KTaF6 in Fm-3m by HSE06 → calculated lowest direct bandgap 8.691 eV, GH 5.77 GPa, isotropic Young's modulus in the Voigt–Reuss–Hill (VRH) scheme 15.43 GPa, c11 41.61 GPa, c12 2.97 GPa, c44 1.75 GPa
vanadium aluminum oxide (VAlO₃) in R3̄ by PBEsol+SOC → density of electronic states g(E) within roughly 0.2 eV on either side of the Fermi level 0.577 states/eV per atom, maximum atom-resolved spin moment 1.801 Bohr magnetons, max. abs. orbital moment on a single atom 0.047 Bohr magnetons
Ga₂B₂As₃Sb in R3m by vdW-DF2 → atomic volume 21.5 Å3/atom
titanium hafnium tantalum germanide (TiHfTaGe₆) in P2 by SevenNet-0 (machine-learned potential) → bulk elastic modulus 119 GPa
In₂PbCl₂Br₂ in C2/m by HSE06 → calculated band gap 2.46 eV
CsNaY2Se4 in P-6m2 by PET-OMAD-S (machine-learned potential) → ΔHf -1.73 eV/atom
MgY₂GeO₆ in R3̄ by HLE16 → electron band mass 0.93 m_e
Sn2S2SeTe in P3m1, +1% uniaxial strain along [1-100], other dimensions held by r²SCAN+D3(BJ) → density of electronic states g(E) within roughly 0.2 eV on either side of the Fermi level 0.178 states/eV per atom, strain energy Es 0.786 meV per atom, stress along the uniaxial loading direction (positive for tension) 0.897 GPa
Zr4C2TeSe in P-6m2 by N12 → ΔHf -1.10 eV/atom
Sr-Cu-Al compound SrCu₂Al in C2/m by HSE06 → calculated band gap 0.00 eV
Ca₃SeC₃ in Cmmm by DSH → calculated band gap 1.50 eV
Y₄CSeS₂ in P2/m by r2SCAN → ΔHf -1.89 eV/atom
beryllium selenide in P3̄m1 by B1WC → calculated lowest direct bandgap 5.241 eV [experiment: BeSe (zincblende, F-43m): smallest direct gap = 5.5 eV (direct gap at zone centre)]
Ba₃OSe₂ in P3̄m1 by PBEsol (remark: without LO-TO splitting) → highest Γ-point phonon frequency 259 cm-1
In₂Al₃Sb₄As in R3m by LDA (remark: doubtful: it includes the strain energy of another functional's geometry) → ΔHf -0.14 eV/atom
calcium nickel oxide (CaNi₄O₈) in R3̄m, -0.5% uniaxial strain along [0001] by HSE06 → calculated band gap 1.62 eV